Calculated properties

[PET-OMat-S (machine-learned potential)] Co3PdTe8 in C2/m, +0.8% uniaxial strain along [010]: mean atomic volume = 24 Å³ per atom
[CAM-B3LYP] FeYKCl₆ in P312, #149: maximum spin magnetic moment on a single atom = 3.655 μB
[HSE06] AgRuF₆ in R-3, #148 (remark: doubtful): orientationally averaged effective hole mass (harmonic average) = 2.074 m₀
[HSE06] HfO₂ in Pca2₁, #29, ε_[001] = -0.75%, uniaxial: maximum first-shell bond length around oxygen = 2.246 Å, average strain perpendicular to the loading direction = 0.164 %
[PBE0] BiSeBr in P2₁/m, #11, in the BiSeI lattice: strong-absorption onset (α = 10 μm⁻¹) = 3.881 eV, reflectance (589 nm) = 20.04 %, n at 589 nm = 2.621, optical extinction coefficient at a wavelength of 589 nm = 0.000, n at 193 nm = 1.804, optical extinction coefficient at a wavelength of 193 nm = 2.961
[HSE06+D3(BJ)] C₈H₆N₂O₂Se₄ in P-1, #2, ε_biax = +0.8% in the (100) plane: calculated bandgap = 1.3 eV
[r2SCAN] Cr₂NbB₄ in Immm, #71: DOS within ~0.2 eV of EF = 0.638 states/eV per atom
[MACE-MPA-0 (machine-learned potential)] In₅Ni₄Fe in P4/mmm, #123: ΔEf = 0.0 eV per atom